DFT results

Within PET-OMAD-S (machine-learned potential), HfZrTiN3 (I4mm) is found to have a bulk modulus of 249 GPa.
NiCu2Zn (P4/mmm) was studied in DFT-PBEsol, where its bulk modulus equals 169 GPa.
CaMg3S4 (Pm-3m) was studied in PET-OMAD-S (machine-learned potential), where its bulk modulus equals 75 GPa.
rock-salt caesium bromide (Fm-3m) was studied in DFT-PBE, where its bulk modulus equals 10 GPa. In the lab, CsBr (Pm-3m) shows a bulk modulus of 15.9 GPa (single crystal, 293 K, from single-crystal elastic constants).